First-principles data

Crystal	Theory	Field gradient Vzz (Mn) [×10²¹ V/m²]	Field gradient's asymmetry (Mn)	Quadrupole coupling size (Mn) [MHz]	Highest NQR line (Mn) [MHz]	Field gradient Vzz (Zn) [×10²¹ V/m²]	Field gradient's asymmetry (Zn)
L12 MnZn3	r²SCAN	0.63	0.00	5.01	1.50	3.21	0.00